Within HSE06+BSE, SiGeO4 (P21) (2 + 2 superlattice) is found to have an exciton binding energy (lowest direct state) of 1.469 eV and a refractive index n at 589 nm with electron-hole interaction of 1.656.
Within HSE06+BSE, ordered Zr0.5Ti0.5SiO4 (I-4m2) (1:1 superlattice) is found to have an exciton binding energy (lowest direct state) of 0.624 eV, a spectral position of the lowest-energy bright exciton of 3.851 eV and a refractive index n at 589 nm with electron-hole interaction of 2.213.
Within HSE06+BSE, RbKO2 (Aem2) (1 + 1 superlattice) is found to have an exciton binding energy (lowest direct state) of 2.619 eV.